Calculated properties

Task: estimate the MS-B86bl result for the (110) facet of tetragonal ZnIr₂Cr (P4/mmm) (5.8 Å thick film).
Answer: electronic density of states near the Fermi level (within about 0.2 eV) 0.920 states/eV per atom, spin polarisation near the Fermi level 43.79 % and largest local magnetic moment (spin contribution) 2.452 μB

Task: estimate the optB88-vdW result for the (100) facet of tetragonal Sn₂Ir₂Ba (I4/mmm) (4.4 Å thick film).
Answer: electronic density of states near the Fermi level (within about 0.2 eV) 0.751 states/eV per atom

Task: estimate the HISS result for orthorhombic Ni₃CoFe (Cmcm).
Answer: electronic density of states near the Fermi level (within about 0.2 eV) 0.316 states/eV per atom, spin polarisation near the Fermi level -34.93 % and largest local magnetic moment (spin contribution) 3.424 μB

Q: What does BEEF-vdW give for the (100) facet of orthorhombic PdPt₃V₂ (Cmmm) (7.7 Å thick film)?
A: The electronic density of states near the Fermi level (within about 0.2 eV) is 1.186 states/eV per atom.

Q: What does HSE give for the (100) facet of monoclinic Ti₃Nb₂C₅ (C2/m) (13.3 Å thick film)?
A: The electronic density of states near the Fermi level (within about 0.2 eV) is 0.215 states/eV per atom.

Task: estimate the r2SCAN+SOC result for the (100) facet of tetragonal Ga₃ZnCa (I4mm) (8.3 Å thick film).
Answer: electronic density of states near the Fermi level (within about 0.2 eV) 0.415 states/eV per atom

Q: What does r²SCAN give for the (001) surface of Ca2RuSi2 (C2/m) (8.8 Å film)?
A: The electronic density of states near the Fermi level (within about 0.2 eV) is 0.717 states/eV per atom.

Task: estimate the HSEsol result for the (110) surface of Ti3Sn (Cmcm) (10.0 Å film).
Answer: electronic density of states near the Fermi level (within about 0.2 eV) 0.637 states/eV per atom